DFT results

| compound | system | functional | remark | adsorption energy of the intact molecule, negative when bound [eV] |
|---|---|---|---|---|
| methylated amorphous SiO2 as a model for SiOCH, with 2.8 Si–CH3 nm⁻² and 1.4 OH nm⁻² | MoOF4 adsorbed, 1.45 nm² cell | HSE06-D3(BJ)//r2SCAN+rVV10 | not checked against measurements; one patch of a glass that a learned potential made; the slab may have a lower form | -0.87 |